First-principles data

compound & symmetry & case & method & remark & result \\
\hline
pyrochlore Hf$_2$Dy$_2$O$_7$ & - & under uniaxial strain of +1% in the [110] direction & PBEsol & - & largest spin moment on one atom 4.816 μB; uniaxial stress, positive in tension 2.159 GPa \\
Mn2Ta2O7 & Fd-3m & +1.6% biaxial strain in the (001) plane & PBEsol+U & not the ground state & largest spin moment on one atom 4.793 μB \\
MnCdCl4 & - & nanosheet, constrained to the MgCdCl4 lattice & PBEsol & - & largest spin moment on one atom 4.429 μB \\
cubic FeMnSr$_2$O$_6$ & No. 225 & - & optB88-vdW & - & largest spin moment on one atom 2.833 μB \\
Rb2LiOs2O6 & R-3 & - & PBEsol & - & largest spin moment on one atom 0.385 μB \\
monoclinic manganese pyrophosphate & No. 12 & starting from the C2/m structure & r²SCAN & - & largest spin moment on one atom 4.566 μB \\
Ba4AlFeNb2O12 & Amm2 & +1.5% uniaxial strain along [010] & PBE & - & largest spin moment on one atom 3.914 μB; energy relative to the unstrained cell 1.764 meV/atom; uniaxial stress, positive in tension 2.920 GPa \\
rhombohedral AlFe$_2$BiO$_6$ & No. 146 & - & PBEsol+U & - & largest spin moment on one atom 4.277 μB \\
monoclinic IrRuNa$_4$O$_6$ & No. 5 & - & LAK & - & largest spin moment on one atom 1.734 μB \\
rhombohedral LaSb$_2$FeO$_6$ & No. 146 & under 5 GPa pressure & PBE & - & largest spin moment on one atom 4.088 μB \\
rhombohedral Al$_3$GdB$_4$O$_{12}$ & No. 155 & - & PBE+U & - & largest spin moment on one atom 6.840 μB \\
hexagonal VMoP$_2$I$_2$ & No. 187 & under 1.5 GPa pressure & HSEsol & - & largest spin moment on one atom 1.723 μB \\
monoclinic MnCrCd$_2$F$_{10}$ & No. 14 & - & r²SCAN & - & largest spin moment on one atom 3.750 μB \\
monoclinic CoLi$_3$As$_2$O$_8$ & No. 14 & - & PBE+U & - & largest spin moment on one atom 1.960 μB \\
monoclinic CoMgO$_2$ & No. 8 & - & HSE06 & not the ground state & largest spin moment on one atom 2.520 μB \\
tetragonal CaMnAsBi & No. 139 & biaxial ε$_∥$ = +3%, (001) plane & PBE & - & largest spin moment on one atom 3.605 μB; energy relative to the unstrained cell 14.62 meV/atom; mean in-plane stress, positive in tension 3.099 GPa \\
FeCr$_2$InO$_4$F$_4$ & - & freestanding sheet & HSE06 & not the ground state & largest spin moment on one atom 4.093 μB \\
triclinic Hf$_2$Cu$_2$MnF$_{14}$ & No. 1 & - & r²SCAN & - & largest spin moment on one atom 4.540 μB \\
tetragonal Ni$_2$Ta$_2$Ti$_2$B & No. 119 & - & PBE & - & largest spin moment on one atom 0.000 μB \\
triclinic CoFeC$_2$O$_6$ & No. 2 & - & PBE+U & - & largest spin moment on one atom 3.770 μB \\
Fe3Co2Pd2 & R3m & -3.6% uniaxial strain along [0001] & LDA & - & largest spin moment on one atom 2.504 μB; uniaxial stress, positive in tension -10.76 GPa \\
MnRh2O4 & Fd-3m & - & r²SCAN & - & largest spin moment on one atom 3.941 μB \\
monoclinic FeAu$_2$ScO$_4$ & No. 12 & biaxial ε$_∥$ = +1%, (001) plane & vdW-DF-cx & - & largest spin moment on one atom 3.856 μB \\
BaFe2PbO6 & P4/mmm & -0.8% biaxial strain in the (001) plane & PBEsol & - & largest spin moment on one atom 2.845 μB; mean in-plane stress, positive in tension -2.177 GPa \\
rhombohedral MnCdTe$_2$ & No. 160 & under 1.5 GPa pressure & PBE & - & largest spin moment on one atom 4.144 μB \\
monoclinic Ti$_2$CoLiF$_{11}$ & No. 12 & - & PBE+U & - & largest spin moment on one atom 2.810 μB \\
monoclinic manganese metavanadate & No. 12 & under 4 GPa pressure & LDA & - & largest spin moment on one atom 3.882 μB \\
triclinic CoKSi$_3$O$_8$ & No. 2 & - & PBE+U & - & largest spin moment on one atom 3.090 μB \\
orthorhombic MnCrK$_2$F$_{10}$ & No. 26 & - & PBE+U & - & largest spin moment on one atom 2.950 μB \\
Ba2FeAs2 & Ibam & - & PBE & - & largest spin moment on one atom 2.890 μB \\
cubic Co$_5$O$_8$ & No. 216 & - & r²SCAN & - & largest spin moment on one atom 2.679 μB \\
monoclinic Cu$_3$V$_4$ScO$_{12}$ & No. 12 & - & PBE+U & - & largest spin moment on one atom 1.340 μB \\